Q: What does r²SCAN+rVV10 give for hexagonal ruthenium (10-10) deposited on monoclinic Ag2ZnSiS4 (010)?
A: The smallest cross-interface atomic separation is 2.31 angstrom and the dipole potential step across the interface is -0.339 eV.

Task: estimate the r²SCAN+rVV10 with HSE06 band edges result for rhombohedral zinc silicate (21-31) covered by cubic platinum (100) (remark: this method failed a lab check: a barrier's change between two metals on one substrate).
Answer: Schottky barrier height for electrons 1.99 eV and Schottky barrier height for holes 2.86 eV

Task: estimate the r²SCAN+rVV10 result for cubic zirconium oxysulfide (110) deposited on cubic zinc selenide (110).
Answer: work of separation (WoS) 1.10 J/m2, smallest cross-interface atomic separation 2.39 angstrom and dipole potential step across the interface -0.412 eV

Q: What does r²SCAN+rVV10 with HSE06 band edges give for cubic gallium nitride (110) covered by cubic zirconium carbide (100) (remark: this method failed a lab check: a barrier's change between two metals on one substrate)?
A: The Schottky barrier height for electrons is 0.871 eV and the Schottky barrier height for holes is 2.13 eV.

Task: estimate the r²SCAN+rVV10 with HSE06 band edges result for WSeS on MoSeS.
Answer: conduction band offset Ec(WSeS) − Ec(MoSeS) 0.346 eV

Task: estimate the r²SCAN with HSE06 band edges result for an yttrium monosilicide/SiGe (001) Schottky junction.
Answer: Schottky barrier height for electrons 0.555 eV and Schottky barrier height for holes 0.480 eV

Q: What does HSE06+SOC give for the interface of InAlAs (93.75% In) with In0.625Al0.375As0.3125P0.6875 on InP(001)?
A: The conduction band offset Ec(In0.625Al0.375As0.3125P0.6875) − Ec(In0.9375Al0.0625As) is 0.725 eV, the valence band offset Ev(In0.9375Al0.0625As) − Ev(In0.625Al0.375As0.3125P0.6875) is 0.495 eV, the calculated energy gap of In0.9375Al0.0625As is 0.465 eV and the calculated energy gap of In0.625Al0.375As0.3125P0.6875 is 1.69 eV.

Task: estimate the r²SCAN+rVV10 result for rhombohedral RbSmS2 (0001) deposited on cubic strontium sulfide (100).
Answer: work of separation (WoS) 0.164 J/m2, smallest cross-interface atomic separation 3.51 angstrom and dipole potential step across the interface -0.196 eV